Simulation summary

formula & space group & theory & 5p orbital population per Sb atom (occupied states) & Sb 5p-band center vs. EF (occupied states) [eV] \\
\hline
magnesium rhodium palladium antimonide (MgRhPdSb) & No. 216 & r²SCAN & 3.6 & -4.69 \\